Simulation summary

Al2Ni2Zn (No. 127), Li replacing Zn, 25% Li; HSE; DOS near E_F (about ±0.4 eV) 0.207 states/eV per atom
YSc4Hf (Amm2); r²SCAN; DOS near E_F (about ±0.4 eV) 1.453 states/eV per atom